Calculated properties

When an adsorbed zinc cluster of 4 atoms on clean InP(110) (most favorable adsorption geometry found, cluster unreacted with the surface) is calculated with rev-vdW-DF2 (remark: the same calculation in r2SCAN+rVV10 missed its lab check; may include a change of the surface itself; the intact adatom is only metastable; the flat form isn't level), the energy to detach one atom as an isolated adatom is -0.18 eV. We ran PBEsol ΔSCF on r²SCAN geometries on a nearest-neighbor Ba_Hf–Li_i pair in monoclinic hafnium(IV) oxide (charge -1, atom: O with 1 Li at 1.89 Å, 2 Hf at 1.95 to 2.06 Å and 1 Ba at 2.40 Å, 1.9 Å from the defect) (remark: such values missed their lab check) and found that its core-level O 1s binding-energy shift (relative to the same site in the perfect crystal) is -0.46 eV and its core-level O 1s binding-energy shift (relative to the mean over O's sites in the perfect crystal) is -0.70 eV. When Co/Si-terminated CoSi2(110) with adsorbed SiCl3I is calculated with detailed balance with unit sticking on optB88-vdW//rev-vdW-DF2 (remark: the same calculation in rev-vdW-DF2 missed its lab check on binding energies), the log10 of the desorption rate constant in s⁻¹ (200 °C) is 9.0, the log10 of the desorption rate constant in s⁻¹ (300 °C) is 10.2 and the log10 of the desorption rate constant in s⁻¹ (400 °C) is 11.1. We ran r²SCAN on a nearest-neighbor Be_Ga–V_N pair in wurtzite gallium mononitride in P6_3mc (net magnetization 0 μB (q = +2), 1 μB (q = +1)) (remark: one charge is never the lowest (negative U); such values missed their lab check) and found that its relaxation energy (charge +2, from the geometry of charge +1) is 0.86 eV, its Huang Rhys factor (charge +2, from the geometry of charge +1) is 39, its effective phonon energy (charge +2, along the +2/+1 configuration coordinate) is 19 meV, its relaxation energy (charge +1, from the geometry of charge +2) is 0.97 eV, its Huang Rhys factor (charge +1, from the geometry of charge +2) is 41 and its effective phonon energy (charge +1, along the +2/+1 configuration coordinate) is 21 meV. When the reaction O-H* + O-ZrCl3* → (O)2ZrCl2* + HCl (later ligand exchange; following O-H* + ZrCl4 → O-ZrCl3* + HCl; the grafted Zr is bonded to one O and two OH of the surface) on hydroxylated (0001) slab of hexagonal La2O3 bearing 10.0 OH per square nanometer of surface (surface supercell of 1.20 nm²) is calculated with transition-state theory on HSE06-D3(BJ)//r²SCAN+rVV10 (remark: r2SCAN+rVV10 missed its lab check on barriers; a lower path may exist; may be largely strain; other bonds change too; the products lie above the transition state), the log10 of the rate constant of crossing the barrier in s⁻¹ (100 °C) is -10.3, the log10 of the rate constant of crossing the barrier in s⁻¹ (200 °C) is -5.2, the log10 of the rate constant of crossing the barrier in s⁻¹ (300 °C) is -1.9 and the log10 of the rate constant of crossing the barrier in s⁻¹ (400 °C) is 0.4. We ran r²SCAN on an In atom (bonded to 5 O at 2.03 to 2.36 Å) in amorphous phase of In-Ga-Zn-O with 1:4:1 cation stoichiometry (melt-quench model no. 3, without defects) (remark: such values missed their lab check, which had only other elements; a learned potential made the glass) and found that its quadrupole coupling C_Q of ¹¹⁵In is 96 MHz and its field-gradient asymmetry η is 0.39. When Cl substituting for Mo at the coincidence interface of tetragonal MoSi2(110) with N-terminated WC-type TaN(0001) (one solute atom per 0.71 nm², matched at 4:9 surface cells, rotated by 0.1°, TaN strained by 2.8% and 2.5%) is calculated with r²SCAN (remark: not checked against measurements; an idealized interface, with no sites tried inside the TaN), the segregation energy from a substitutional site in bulk MoSi2 (negative if bound) (most stable site) is -4.67 eV. We ran r²SCAN on Ir_Zr in baddeleyite (zirconium(IV) oxide) (net magnetization 3 μB (q = +2), 2 μB (q = +1)) (remark: the spin is unsure) and found that its mass-weighted displacement ΔQ between the charge states (+2/+1) is 1.50 amu^½ Å and its largest displacement of an atom between the charge states (+2/+1) is 0.14 Å. We ran RPBE on r²SCAN geometries on one impact of a neutral 50 eV Xe atom on Si(100)-(2×1), with one Cl on each dimer atom (incident along the normal, aimed at a point 0.1 Å from the highest Si atom, on a line that passes 0.75 Å from Cl 1.9 Å above the top and 0.10 Å from Si at the top, slab at 0 K) (remark: not checked against measurements; a longer run might end differently; not converged with the k-mesh; one trajectory, not a mean) and found that its lasting energy change (of the relaxed slab and whatever left it, at rest, over the untouched slab and the free projectile) is 7.60 eV. When InP:As (F-43m, N_As = 3.1×10²⁰ cm⁻³, 1.56% of P sites) (periodic doping, neutral charge state, lattice vectors held at pristine r2SCAN+rVV10 values, SOC off) is calculated with LAK on r²SCAN geometries (remark: the same calculation in HSE06 missed its lab check), the theoretical change in the band gap on doping (between the host-like band edges) is -0.009 eV. When orthorhombic Rh2Si in Pnma (Co2Si-type, b < a < c, uniaxial tension along [100], all other stress components relaxed) is calculated with RPBE, the true tensile stress (at 1% tensile strain) is 0.82 GPa, the true tensile stress (at 2.5% tensile strain) is 1.91 GPa, the true tensile stress (at 5% tensile strain) is 3.35 GPa, the true tensile stress (at 7.5% tensile strain) is 4.59 GPa, the true tensile stress (at 10% tensile strain) is 6.00 GPa and the true tensile stress (at 12.5% tensile strain) is 7.66 GPa. We ran r²SCAN molecular dynamics on the recoil ejection of H2O from the surface of non-crystalline SiO2 with OH, rearranged, then with added HCl at an areal density of 1.4 nm⁻² (H2O given 1.096 eV along the outward surface normal as one unit, without covalent bonds to the substrate, O 2.30 Å beneath the top atom, 1.45 nm² cell, T = 0 K, one MD run) (remark: may be off, as the trajectory didn't conserve energy well; a learned potential made the glass) and found that its greatest force pulling the H2O back is 0.33 eV/Å, its rise of the H2O at the greatest force is 1.99 Å, its angle of its flight from the normal (as the H2O comes clear) is 31 degrees, its kinetic energy of its lateral motion (as the H2O comes clear) is 0.11 eV, its kinetic energy of its rotation and vibration (as the H2O comes clear) is 0.01 eV and its kinetic energy of the slab (as the H2O comes clear) is 0.03 eV.